DFT results

hexagonal ordered Ge₀.₇₅Si₀.₂₅ [P6̄m2, No. 187], -2% strain applied along the [0001] axis by GFN1-xTB (tight binding) => energy relative to the unstrained structure 3.566 meV per atom, uniaxial stress σ (positive in tension) -2.422 GPa
tetragonal ordered AlP₀.₂₅Sb₀.₂₅As₀.₅ [I4̄, No. 82], (110) plane strained biaxially by +0.8% by GFN1-xTB (tight binding) => energy relative to the unstrained structure 1.106 meV per atom, mean biaxial stress (tension positive) 0.989 GPa